At the r²SCAN level, the (001) face of ZrBi (P4/nmm) (t_film = 12.6 Å) shows a mean distance to the nearest neighbour of 3.027 Å, a distance between the film's outermost nuclei of 10.56 Å and a shortest distance between two atoms of 3.022 Å.
At the r2SCAN+SOC level, substitutional Te on the As site (Te_As) (site 2 of 2) in B₃N₂As (P3m1) (1 out of 8) (remark: doubtful) shows a density of states within about 0.4 eV of the Fermi level of 0.155 states/eV per atom.